DFT results

| Crystal | System | Functional | Remark | Electronic reaction energy [eV] | Reaction free energy with each gas at 1 bar (200 °C) [eV] | Reaction free energy with each gas at 1 bar (300 °C) [eV] | Reaction free energy with each gas at 1 bar (400 °C) [eV] |
|---|---|---|---|---|---|---|---|
| reaction 1/2 [RhCl(PF3)2]2(g) + 1/3 NH3(g) → Rh(s) + 2 PF3(g) + 1/6 N2(g) + HCl(g) | - | RPBE//rev-vdW-DF2 | this method missed its lab check, putting depositions too far uphill | 1.18 | -0.79 | -1.14 | -1.49 |
| the reaction Ru(C6H6)(tmm)(g) + 4 CH3CH2OH(g) → Ru(s) + 4 CH3CHO(g) + 5 C2H4(g) | tmm: trimethylenemethane | optB88-vdW//rev-vdW-DF2 | this method missed its lab check, putting depositions too far uphill | 2.73 | -1.23 | -1.94 | -2.64 |
| the reaction Mo((CH3)3CN)2(N(CH3)2)2(g) + 4 O3(g) → Mo(s) + 12 CO(g) + 15 H2(g) + 2 N2(g) | - | RPBE//rev-vdW-DF2 | this method missed its lab check, putting depositions too far uphill | -11.40 | -30.79 | -34.08 | -37.39 |
| the reaction Ir(MeCp)(cod)(g) + 9/2 CH3CH(CH3)OH(g) → Ir(s) + 9/2 CH3C(CH3)O(g) + 7 C2H4(g) | cod: 1,5-cyclooctadiene | RPBE//rev-vdW-DF2 | this method missed its lab check, putting depositions too far uphill | 2.78 | -3.35 | -4.47 | -5.59 |